compound  system  method  remark  polar cation–anion off-centring along the film normal in cation layer 2 [Å]  polar cation–anion off-centring along the film normal in cation layer 3 [Å]  polar cation–anion off-centring along the film normal in cation layer 4 [Å]  polar cation–anion off-centring along the film normal in cation layer 5 [Å]  polar cation–anion off-centring along the film normal in cation layer 6 [Å]  polar cation–anion off-centring along the film normal in cation layer 7 [Å]
a shorted capacitor of polar (Pca21) Hf0.5Zr0.5O2 (001) between Ta-ended TaN(111) electrodes  8 cation planes thick, ordered alloy, rock-salt TaN strained to fit the film, abrupt single-domain model, polarization counted from cubic fluorite, polarized from bottom to top, with one O moved from the film's outermost layer into the electrode at the bottom interface, one per 79 Å², neutral cell, planes counted from the interface that the polarization points away from  r²SCAN+rVV10  not checked against measurements; an electrode reconstructed; the defect is spread over several sites  0.31  0.32  0.32  0.33  0.33  0.32